DFT results

Q: What does HSE06+D3(BJ)//r²SCAN+rVV10 give for a cluster of 4 W atoms on the bare (010) surface of α-MoO3 (minimum-energy configuration found, non-reacted with the surface) (remark: the same calculation in r2SCAN+rVV10 missed its lab check; an atom lies within the surface; includes a change of depth between the clusters; a larger cell may hold a lower, longer shape; rests on an intact structure that is metastable against reacting with the surface; the program warned about an electronic state)?
A: The fragmentation energy into adsorbed clusters of 2 and 2 atoms is 1.53 eV.

Q: What does HSE06+D3(BJ)//r²SCAN+rVV10 give for a 4-atom Pd cluster on Si(111), with one CH3 on each top Si atom (lowest form found, unreacted with the surface) (remark: the same calculation in r2SCAN+rVV10 missed its lab check; an atom lies within the surface; the lowest form lies wholly beneath the top layer; rests on an intact structure that is metastable against reacting with the surface; the flat form isn't level)?
A: The fragmentation energy into adsorbed clusters of 2 and 2 atoms is 0.90 eV.